DFT results

Calculations on single-layer ZrS₃ supported on TaN(110) with r²SCAN+rVV10 (remark: the sheet didn't stay whole) yield an unrelaxed W_sep of 7.01 J/m², a vertical separation dz at the interface of 2.45 Å, a work function Φ of the contact of 4.34 eV and a ΔE_vac on adding the sheet of 0.196 eV.
With HSE06 + spin-orbit coupling, we obtain for an In₀.₄₃₇₅Ga₀.₅₆₂₅As/Al₀.₁₈₇₅Ga₀.₈₁₂₅As₀.₃₁₂₅P₀.₆₈₇₅ heterostructure, coherently strained to (001)-oriented GaAs a CBM of Al₀.₁₈₇₅Ga₀.₈₁₂₅As₀.₃₁₂₅P₀.₆₈₇₅ relative to In₀.₄₃₇₅Ga₀.₅₆₂₅As of 0.481 eV, a VBM of In₀.₄₃₇₅Ga₀.₅₆₂₅As relative to Al₀.₁₈₇₅Ga₀.₈₁₂₅As₀.₃₁₂₅P₀.₆₈₇₅ of 0.463 eV, a computed bandgap of In₀.₄₃₇₅Ga₀.₅₆₂₅As of 0.784 eV and a computed bandgap of Al₀.₁₈₇₅Ga₀.₈₁₂₅As₀.₃₁₂₅P₀.₆₈₇₅ of 1.73 eV.
Calculations on a Zn₀.₁₂₅Cd₀.₈₇₅Te/MgSe₀.₅Te₀.₅ heterostructure, coherently strained to (001)-oriented Zn₀.₂₅Cd₀.₇₅Te with HSE06 + spin-orbit coupling yield a CBM of MgSe₀.₅Te₀.₅ relative to Zn₀.₁₂₅Cd₀.₈₇₅Te of 0.654 eV, a VBM of Zn₀.₁₂₅Cd₀.₈₇₅Te relative to MgSe₀.₅Te₀.₅ of 0.850 eV, a computed bandgap of Zn₀.₁₂₅Cd₀.₈₇₅Te of 1.30 eV and a computed bandgap of MgSe₀.₅Te₀.₅ of 2.81 eV.
With r²SCAN+rVV10 with HSE06 band edges, we obtain for monolayer arsenene on IrO2(110) (remark: the sheet didn't stay whole; this method failed a lab check: a barrier's change between two contacts, against spectra) an Ec − EF at the interface of 0.603 eV and an EF − Ev at the interface of 1.50 eV.
Calculations on an In₀.₆₈₇₅Al₀.₁₈₇₅Ga₀.₁₂₅As/InAs₀.₂₅P₀.₇₅ heterostructure, coherently strained to (001)-oriented InP with HSE06 + spin-orbit coupling yield a CBM of InAs₀.₂₅P₀.₇₅ relative to In₀.₆₈₇₅Al₀.₁₈₇₅Ga₀.₁₂₅As of 0.0783 eV, a VBM of In₀.₆₈₇₅Al₀.₁₈₇₅Ga₀.₁₂₅As relative to InAs₀.₂₅P₀.₇₅ of 0.221 eV, a computed bandgap of In₀.₆₈₇₅Al₀.₁₈₇₅Ga₀.₁₂₅As of 0.794 eV and a computed bandgap of InAs₀.₂₅P₀.₇₅ of 1.09 eV.
Calculations on a tetragonal In(101)/tetragonal NbIr(101) junction with r²SCAN+rVV10 yield an ideal work of separation of 2.43 J/m², a shortest nearest-neighbor distance across the interface of 2.71 Å and a Φ(In) − Φ(NbIr) of -0.395 eV.
With r²SCAN+rVV10, we obtain for an orthorhombic Cu₂GeTe₃(121)/hexagonal MoS₂(0001) junction a shortest nearest-neighbor distance across the interface of 3.29 Å and an interfacial dipole of -0.132 eV.
Calculations on a ZnSe/In₀.₁₂₅Al₀.₂₅Ga₀.₆₂₅As heterostructure, coherently strained to (110)-oriented Ge with HSE06 + spin-orbit coupling (remark: this method failed a lab check: barrier for electrons) yield a CBM of In₀.₁₂₅Al₀.₂₅Ga₀.₆₂₅As relative to ZnSe of 0.0839 eV.
With r²SCAN+rVV10 with HSE06 band edges, we obtain for hexagonal MoS₂(0001) contacted by monoclinic NbSb₂(10-1) (remark: this method failed a lab check: a barrier's change between two metals on one substrate) an Ec − EF at the interface of 0.770 eV and an EF − Ev at the interface of 0.676 eV.
Calculations on F-43m InAs(111)A on P63/mmc WSe2(0001) with r²SCAN+rVV10 with HSE06 band edges yield a VBM of InAs relative to WSe₂ of 0.725 eV and a CBM of InAs relative to WSe₂ of -0.400 eV.
With r²SCAN+rVV10, we obtain for a rhombohedral CaCO₃(10-14)/hexagonal AlN(11-20) junction an ideal work of separation of 1.30 J/m², a shortest nearest-neighbor distance across the interface of 1.49 Å and an interfacial dipole of -0.684 eV.
Calculations on a hexagonal ZnS(10-10) [4H polytype]/rhombohedral TlBiS₂(01-12) junction with r²SCAN+rVV10 yield an ideal work of separation of 0.576 J/m², a shortest nearest-neighbor distance across the interface of 2.31 Å and an interfacial dipole of 0.493 eV.
Calculations on hexagonal BN(0001) covered by hexagonal Li₃As(0001) with r²SCAN+rVV10 with HSE06 band edges yield a VBM of Li₃As relative to BN of 3.85 eV and a CBM of Li₃As relative to BN of -0.587 eV.
Calculations on Cmcm Nb2B3(010) on R-3m NaYS2(0001) with r²SCAN+rVV10 with HSE06 band edges (remark: this method failed a lab check: a barrier's change between two metals on one substrate) yield an Ec − EF at the interface of 0.214 eV and an EF − Ev at the interface of 2.97 eV.
Calculations on hexagonal Sc₂O₂S(0001) covered by orthorhombic SrV₂O₆(100) with r²SCAN+rVV10 with HSE06 band edges yield a VBM of SrV₂O₆ relative to Sc₂O₂S of -3.41 eV and a CBM of SrV₂O₆ relative to Sc₂O₂S of -2.44 eV.
With r²SCAN+rVV10, we obtain for Pm-3n Nb3Pt(110) on Fd-3m Ti2C(110) an ideal work of separation of 5.11 J/m², a shortest nearest-neighbor distance across the interface of 2.11 Å and a Φ(Nb₃Pt) − Φ(Ti₂C) of -0.331 eV.
With r²SCAN+rVV10 with HSE06 band edges, we obtain for cubic Ca₃SnO(110) covered by cubic AlP(110) a VBM of AlP relative to Ca₃SnO of -2.38 eV and a CBM of AlP relative to Ca₃SnO of -0.360 eV.
With r²SCAN+rVV10, we obtain for a cubic TaN(100)/cubic GaSb(100) junction (remark: this method failed a lab check: work of separation) an ideal work of separation of 1.52 J/m².
Calculations on a cubic Pt(111)/tetragonal Ca₃BN₃(110) junction with r²SCAN+rVV10 (remark: this method failed a lab check: work of separation) yield an ideal work of separation of 2.00 J/m².
With r²SCAN+rVV10, we obtain for Fm-3m TiN(100) on R-3m RbSmO2(0001) a shortest nearest-neighbor distance across the interface of 3.39 Å and an interfacial dipole of 1.22 eV.
Calculations on YNiSi (Pnma) with r2SCAN meta-GGA yield a formation energy of -0.83 eV per atom.
Calculations on a SnSe₂/BiBrTe van der Waals heterostructure with r²SCAN+rVV10 with HSE06 band edges yield a CBM of SnSe₂ relative to BiBrTe of -0.500 eV.
Calculations on cubic LiCl(100) contacted by cubic Ag(100) with r²SCAN+rVV10 with HSE06 band edges (remark: this method failed a lab check: a barrier's change between two metals on one substrate) yield an Ec − EF at the interface of 3.75 eV and an EF − Ev at the interface of 4.14 eV.
Calculations on a cubic KI(100)/tetragonal AuI(001) junction with r²SCAN+rVV10 yield an ideal work of separation of 0.174 J/m², a shortest nearest-neighbor distance across the interface of 3.68 Å and an interfacial dipole of 0.0450 eV.
Calculations on trigonal Rb₂PtC₂(10-10) covered by cubic ZnSe(110) with r²SCAN+rVV10 with HSE06 band edges yield a VBM of ZnSe relative to Rb₂PtC₂ of -2.60 eV and a CBM of ZnSe relative to Rb₂PtC₂ of -1.75 eV.
Calculations on an orthorhombic SrZnO₂(001)/trigonal La₂O₃(0001) junction with r²SCAN+rVV10 yield an ideal work of separation of 1.60 J/m², a shortest nearest-neighbor distance across the interface of 2.34 Å and an interfacial dipole of 0.0184 eV.
Calculations on an amorphous SiO₂–HfO₂ dielectric stack incorporating a layer of Ac–Sm–O with cation fractions of 50% Ac and 50% Sm with r2SCAN meta-GGA (remark: a learned potential made the glass) yield a Vth change of -0.568 V, a thickness added by the inserted layer of 3.09 Å and a formation energy E_f per cation (crystalline oxide reference) of -0.434 eV.
Calculations on a cubic Pt(110)/cubic VFeSb(110) junction with r²SCAN+rVV10 (remark: this method failed a lab check: work of separation) yield an ideal work of separation of 4.15 J/m².
Calculations on P42/mnm IrO2(100) on Fm-3m Mg2Ge(110) with r²SCAN+rVV10 yield a shortest nearest-neighbor distance across the interface of 1.93 Å and an interfacial dipole of 2.40 eV.
Calculations on Pmn21 AgCu2PS4(010) on R-3m KPrS2(0001) with r²SCAN+rVV10 with HSE06 band edges (remark: 4f levels left out) yield a VBM of AgCu₂PS₄ relative to KPrS₂ of -1.92 eV and a CBM of AgCu₂PS₄ relative to KPrS₂ of -2.50 eV.
With HSE06 with spin-orbit coupling where it matters, over all directions, we obtain for Mg1 S3 Zn2 (Cmc2₁) an electron effective mass of 0.24 m₀.
Calculations on a tetragonal Cu₂CdGeSe₄(103)/tetragonal CuGaSe₂(103) junction with r²SCAN+rVV10 yield an ideal work of separation of 1.28 J/m², a shortest nearest-neighbor distance across the interface of 2.36 Å and an interfacial dipole of -0.569 eV.